compound & system & functional & remark & result \\
\hline
a bilayer of WSSe (Se-W-S from the bottom) on WSSe (S-W-Se from the bottom) in AbA CbC stacking & sites lettered from the bottom, anions in capitals & rev-vdW-DF2 & not checked against measurements & vacuum-aligned VBM (upper-side vacuum) -5.924 eV; conduction band edge Ec relative to the vacuum level on the upper side -4.431 eV \\
a 5-layer stack of WS2 in AbA CaC AbA BcB CbC stacking & sites lettered from the bottom, anions in capitals & r2SCAN+rVV10 & not checked against measurements & Ev(Γ) vs. top-surface vacuum level -5.365 eV; layer 1 character of the valence-band maximum (bottom layer = 1) 2 %; layer 2 character of the valence-band maximum (bottom layer = 1) 14 %; layer 3 character of the valence-band maximum (bottom layer = 1) 35 %; layer 4 character of the valence-band maximum (bottom layer = 1) 38 %; layer 5 character of the valence-band maximum (bottom layer = 1) 10 % \\
single-layer In2Se3 (α-In2Se3 prototype) & at +4% biaxial strain, relaxed from a polar start, fourfold metal below and sixfold above & PBEsol with spin-orbit coupling & not checked against measurements & Ev relative to the top-surface vacuum level (maximum at k = 0.41 × ΓM from Γ) -6.487 eV; zone-center conduction-band minimum (CBM) measured from the upper-surface vacuum level -5.870 eV \\
a bilayer of WSSe (Se-W-S from the bottom) on WSe2 in AbA CbC stacking & sites lettered from the bottom, anions in capitals, strained to a common lattice & rev-vdW-DF2 & not checked against measurements & vacuum-aligned VBM (upper-side vacuum) -5.907 eV; conduction band edge Ec relative to the vacuum level on the upper side -4.521 eV \\
3R-stacked bilayer WSe2 (AbA BcB) & at -4% biaxial strain, sites lettered from the bottom, anions in capitals & optB86b-vdW & not checked against measurements & vacuum-aligned VBM (upper-side vacuum) -5.131 eV; conduction band edge Ec relative to the vacuum level on the upper side -3.941 eV \\
single layer of SnS-type SnTe & at +1% biaxial strain, relaxed from a polar start & DFT (PBEsol) & not checked against measurements; it has no polar well & vacuum-aligned VBM (upper-side vacuum) -4.116 eV; conduction band edge Ec relative to the vacuum level on the upper side -3.499 eV \\
monolayer PtSe2 on a polar monolayer of α-In2Se3-type Ga2Se3 & 1×1 on 1×1 cells, the polar layer strained to fit, the polar layer's dipole towards PtSe2, which lies on its fourfold side & r2SCAN+rVV10 & not checked against measurements & Ev relative to the top-surface vacuum level (maximum at k = 0.28 × ΓM from Γ) -5.041 eV; layer 1 character of the valence-band maximum (bottom layer = 1) 100 %; layer 2 character of the valence-band maximum (bottom layer = 1) 0.00 %; CB minimum w.r.t. the vacuum above the top surface (k at 0.44 of Γ→M) -4.363 eV; fraction of the CBM probability density in layer 1 from the bottom 4 %; fraction of the CBM probability density in layer 2 from the bottom 96 % \\
a 4-layer stack of BN in Ab Ba Ac Ca stacking & sites lettered from the bottom, anions in capitals & optB86b-vdW & not checked against measurements & vacuum-aligned VBM (upper-side vacuum) -5.861 eV; conduction band edge Ec relative to the vacuum level on the upper side -1.683 eV \\
WSe2 monolayer covered by a parallel-oriented MoSe2 monolayer in AbA CaC registry & sites lettered from the bottom, anions in capitals, strained to a common lattice & DFT-LDA & not checked against measurements & vacuum-aligned VBM (upper-side vacuum) -5.250 eV; conduction band edge Ec relative to the vacuum level on the upper side -4.086 eV \\
single layer of SnS-type GeSe & at -2% biaxial strain, relaxed from a polar start & DFT (PBEsol) & not checked against measurements & vacuum-aligned VBM (upper-side vacuum) -3.951 eV; conduction band edge Ec relative to the vacuum level on the upper side -3.431 eV \\
a 4-layer stack of H-MoTe2 in AbA BcB CbC BcB stacking & sites lettered from the bottom, anions in capitals & HSE06 on r2SCAN+rVV10 geometries & not checked against measurements & Ev(Γ) vs. top-surface vacuum level -5.143 eV; layer 1 character of the valence-band maximum (bottom layer = 1) 5 %; layer 2 character of the valence-band maximum (bottom layer = 1) 35 %; layer 3 character of the valence-band maximum (bottom layer = 1) 47 %; layer 4 character of the valence-band maximum (bottom layer = 1) 12 %; conduction band edge at a fraction 0.60 of the path from Γ to K with respect to the vacuum level above the slab -3.822 eV \\
antiparallel SnSe2 homobilayer with the stacking sequence AbC AcB & at +2% biaxial strain, sites lettered from the bottom, anions in capitals & rev-vdW-DF2 & not checked against measurements & vacuum-aligned VBM (upper-side vacuum) -6.181 eV; conduction band edge Ec relative to the vacuum level on the upper side -5.614 eV \\
ML InSe/ML Ga2Te3 vdW heterostructure (Ga2Te3 in the polar α-In2Se3 phase) & 1×1 on 1×1 cells, the polar layer strained to fit, the polar layer's dipole away from InSe, which lies on its sixfold side & r2SCAN+rVV10 & not checked against measurements & Ev relative to the top-surface vacuum level (maximum at k = 0.26 × ΓM from Γ) -5.180 eV; layer 1 character of the valence-band maximum (bottom layer = 1) 100 %; layer 2 character of the valence-band maximum (bottom layer = 1) 0.00 %; conduction band edge at M with respect to the vacuum level above the slab -4.918 eV; fraction of the CBM probability density in layer 1 from the bottom 96 %; fraction of the CBM probability density in layer 2 from the bottom 4 % \\
CuInP2S6-structured CuInP2S6 in the monolayer limit & at -2% biaxial strain, relaxed from a polar start, dipole pointing up & DFT-LDA & not checked against measurements & vacuum-aligned VBM (upper-side vacuum) -5.806 eV; conduction band edge Ec relative to the vacuum level on the upper side -3.997 eV \\
a parallel bilayer of PtS2 on H-MoTe2 in AbA BcA stacking & sites lettered from the bottom, anions in capitals, strained to a common lattice & HSE06 on r2SCAN+rVV10 geometries & not checked against measurements & VBM at K relative to the vacuum level above -5.509 eV; layer 1 character of the valence-band maximum (bottom layer = 1) 100 %; layer 2 character of the valence-band maximum (bottom layer = 1) 0.00 %; CB minimum w.r.t. the vacuum above the top surface (k at 0.50 of Γ→M) -4.346 eV; fraction of the CBM probability density in layer 1 from the bottom 10 %; fraction of the CBM probability density in layer 2 from the bottom 90 % \\
an SnS-type monolayer of SnSe & at +4% biaxial strain, relaxed from a polar start & r2SCAN meta-GGA & not checked against measurements & vacuum-aligned VBM (upper-side vacuum) -5.138 eV; conduction band edge Ec relative to the vacuum level on the upper side -3.355 eV \\
3R-stacked bilayer MoSe2 (AbA BcB) & at +1% biaxial strain, sites lettered from the bottom, anions in capitals & r2SCAN+rVV10 & not checked against measurements & Ev(Γ) vs. top-surface vacuum level -5.340 eV; layer 1 character of the valence-band maximum (bottom layer = 1) 47 %; layer 2 character of the valence-band maximum (bottom layer = 1) 53 %; E_CBM(K) − E_vac (top side) -4.202 eV; fraction of the CBM probability density in layer 1 from the bottom 100 %; fraction of the CBM probability density in layer 2 from the bottom 0.00 % \\
4L-MoS2 in the AbA-BcB-CbC-BcB configuration & sites lettered from the bottom, anions in capitals & rev-vdW-DF2 & not checked against measurements & vacuum-aligned VBM (upper-side vacuum) -5.571 eV; conduction band edge Ec relative to the vacuum level on the upper side -4.587 eV \\
one layer of Bi2Se3 placed on one layer of In2Se3 in its polar α phase & 1×1 on 1×1 cells, the polar layer strained to fit, the polar layer's dipole towards Bi2Se3, which lies on its fourfold side & r2SCAN+rVV10 & not checked against measurements & Ev relative to the top-surface vacuum level (maximum at k = 0.36 × ΓM from Γ) -5.534 eV; layer 1 character of the valence-band maximum (bottom layer = 1) 100 %; layer 2 character of the valence-band maximum (bottom layer = 1) 0.00 %; zone-center conduction-band minimum (CBM) measured from the upper-surface vacuum level -5.014 eV; fraction of the CBM probability density in layer 1 from the bottom 5 %; fraction of the CBM probability density in layer 2 from the bottom 95 % \\
monolayer H-MoTe2 on a polar monolayer of α-In2Se3-type Ga2S3 & 1×1 on 1×1 cells, the polar layer strained to fit, the polar layer's dipole towards H-MoTe2, which lies on its fourfold side & rev-vdW-DF2 with spin-orbit coupling & not checked against measurements & VBM at K relative to the vacuum level above -4.968 eV; layer 1 character of the valence-band maximum (bottom layer = 1) 0.00 %; layer 2 character of the valence-band maximum (bottom layer = 1) 100 %; E_CBM(K) − E_vac (top side) -3.945 eV; fraction of the CBM probability density in layer 1 from the bottom 0.00 %; fraction of the CBM probability density in layer 2 from the bottom 100 % \\
monolayer of SnS2 stacked on an identically oriented ZrS2 monolayer in the AbC BcA arrangement & sites lettered from the bottom, anions in capitals, strained to a common lattice & rev-vdW-DF2 with spin-orbit coupling & not checked against measurements & Ev(Γ) vs. top-surface vacuum level -6.633 eV; layer 1 character of the valence-band maximum (bottom layer = 1) 99 %; layer 2 character of the valence-band maximum (bottom layer = 1) 1 %; conduction band edge at M with respect to the vacuum level above the slab -5.637 eV; fraction of the CBM probability density in layer 1 from the bottom 68 %; fraction of the CBM probability density in layer 2 from the bottom 32 % \\
single-layer WSe2 capped with one H-WSTe layer (S-W-Te, Te outermost) in AbA-BaB stacking order & sites lettered from the bottom, anions in capitals, strained to a common lattice & DFT-LDA & not checked against measurements & vacuum-aligned VBM (upper-side vacuum) -3.834 eV; conduction band edge Ec relative to the vacuum level on the upper side -3.306 eV \\
a stack of α-In2Se3-type Ga2Se3 (fourfold side down), α-In2Se3-type Ga2Se3 (fourfold side down) and α-In2Se3-type Ga2Se3 (fourfold side up) (bottom to top) in AbBcA BcCaB CbAaC stacking & sites lettered from the bottom, anions in capitals & r2SCAN+rVV10 & not checked against measurements & Ev relative to the top-surface vacuum level (maximum at k = 0.32 × ΓM from Γ) -5.036 eV; layer 1 character of the valence-band maximum (bottom layer = 1) 0.00 %; layer 2 character of the valence-band maximum (bottom layer = 1) 71 %; layer 3 character of the valence-band maximum (bottom layer = 1) 29 %; conduction band edge at M with respect to the vacuum level above the slab -4.754 eV; fraction of the CBM probability density in layer 1 from the bottom 97 % \\
bilayer of α-In2Se3-type In2S3 (fourfold side up) on α-In2Se3-type In2S3 (fourfold side down) in AbBcA CaBbC stacking & sites lettered from the bottom, anions in capitals & r2SCAN+rVV10 & not checked against measurements & valence band maximum with respect to the top-side vacuum level, at 0.36 of the Γ→K distance -5.698 eV; layer 1 character of the valence-band maximum (bottom layer = 1) 50 %; layer 2 character of the valence-band maximum (bottom layer = 1) 50 %; zone-center conduction-band minimum (CBM) measured from the upper-surface vacuum level -4.238 eV; fraction of the CBM probability density in layer 1 from the bottom 50 %; fraction of the CBM probability density in layer 2 from the bottom 50 % \\
antiparallel HfSe2 homobilayer with the stacking sequence AbC AcB & at +4% biaxial strain, sites lettered from the bottom, anions in capitals & rev-vdW-DF2 & not checked against measurements & vacuum-aligned VBM (upper-side vacuum) -5.962 eV; conduction band edge Ec relative to the vacuum level on the upper side -5.088 eV \\
bilayer of WSSe (S-W-Se from the bottom) on MoSSe (S-Mo-Se from the bottom) in AbA BcB stacking & sites lettered from the bottom, anions in capitals, strained to a common lattice & DFT-LDA & not checked against measurements & vacuum-aligned VBM (upper-side vacuum) -4.712 eV; conduction band edge Ec relative to the vacuum level on the upper side -3.617 eV \\
parallel bilayer of boron phosphide on MoS2 in AbA Ca stacking & sites lettered from the bottom, anions in capitals, strained to a common lattice & rev-vdW-DF2 & not checked against measurements & vacuum-aligned VBM (upper-side vacuum) -5.297 eV; conduction band edge Ec relative to the vacuum level on the upper side -4.364 eV \\
single layer of NbOI2-type NbOCl2 & at +2% biaxial strain, relaxed from a polar start & r2SCAN meta-GGA & not checked against measurements & vacuum-aligned VBM (upper-side vacuum) -6.178 eV; conduction band edge Ec relative to the vacuum level on the upper side -4.957 eV \\
3-layer stack of WSi2N4 in AbBcBbA CaAbAaC AbBcBbA stacking & sites lettered from the bottom, anions in capitals & HSE06 on r2SCAN+rVV10 geometries & not checked against measurements & Ev(Γ) vs. top-surface vacuum level -5.403 eV; layer 1 character of the valence-band maximum (bottom layer = 1) 6 %; layer 2 character of the valence-band maximum (bottom layer = 1) 88 %; layer 3 character of the valence-band maximum (bottom layer = 1) 6 %; E_CBM(K) − E_vac (top side) -2.825 eV; fraction of the CBM probability density in layer 1 from the bottom 50 % \\
parallel bilayer of SnS2 on H-MoTe2 in AbA BcA stacking & sites lettered from the bottom, anions in capitals, strained to a common lattice & optB86b-vdW & not checked against measurements & vacuum-aligned VBM (upper-side vacuum) -5.447 eV; conduction band edge Ec relative to the vacuum level on the upper side -5.201 eV \\
a parallel bilayer of HfS2 in AbC BcA stacking & sites lettered from the bottom, anions in capitals & r2SCAN+rVV10 & not checked against measurements & Ev(Γ) vs. top-surface vacuum level -6.696 eV; layer 1 character of the valence-band maximum (bottom layer = 1) 50 %; layer 2 character of the valence-band maximum (bottom layer = 1) 50 %; conduction band edge at M with respect to the vacuum level above the slab -5.221 eV; fraction of the CBM probability density in layer 1 from the bottom 50 %; fraction of the CBM probability density in layer 2 from the bottom 50 % \\
bilayer WSe2 (bottom)/MoSSe (top, Se-Mo-S going up) with stacking sequence AbA BaB & sites lettered from the bottom, anions in capitals, strained to a common lattice & DFT-LDA & not checked against measurements & vacuum-aligned VBM (upper-side vacuum) -5.997 eV; conduction band edge Ec relative to the vacuum level on the upper side -4.779 eV \\